DFT results

| Crystal | Symmetry | Method | Remark | Formation energy [eV per atom] |
|---|---|---|---|---|
| Ge<sub>3</sub>SiC<sub>2</sub> | Imm2 | PET-OMAD-S (machine-learned potential) | - | 0.84 |
| Ti<sub>4</sub>AuTl<sub>3</sub> | P4/mmm | r²SCAN+SOC | - | -0.09 |
| Pb<sub>2</sub>Cd<sub>2</sub>HgSe<sub>5</sub> | Cm | HSE06 | - | -0.51 |
| IrPtCo<sub>3</sub>Al<sub>5</sub> | P4mm | r2SCAN | - | -0.74 |
| Cd<sub>5</sub>HgS<sub>5</sub>Se | Cm | LDA | doubtful: it includes the strain energy of another functional's geometry | -0.57 |
| Na<sub>2</sub>PtF<sub>6</sub> | P-3m1 | SCAN | - | -2.26 |
| Ru<sub>3</sub>Ni<sub>3</sub>Ge<sub>2</sub>Si<sub>2</sub> | Cm | PET-OMat-S (machine-learned potential) | - | -0.25 |
| U<sub>2</sub>Fe<sub>3</sub>Al | P6<sub>3</sub>/mmc | OFR2 | doubtful: it includes the strain energy of another functional's geometry | -0.15 |
| Nd<sub>2</sub>NiO<sub>4</sub> | I4/mmm | PBEsol | - | -2.69 |
| Ge<sub>2</sub>Hg<sub>2</sub>STe<sub>3</sub> | P4/mmm | r2SCAN | - | -0.03 |
| B7P3As2Sb2 | R3m | r2SCAN | - | -0.03 |
| Zr<sub>3</sub>PtNiMnAl<sub>3</sub> | P-6 | MACE-MPA-0 (machine-learned potential) | - | -0.70 |
| MnCo<sub>4</sub>Al<sub>2</sub>In | Pmmm | r²SCAN+rVV10 | doubtful: it includes the strain energy of another functional's geometry | -0.23 |
| Ca<sub>2</sub>Pt<sub>2</sub>Zn | Immm | vdW-DF3-opt2 | - | -0.90 |
| AgInS2 | R-3m | PBEsol | - | -0.40 |
| ZrAgAl | P-62m | PBEsol | - | -0.28 |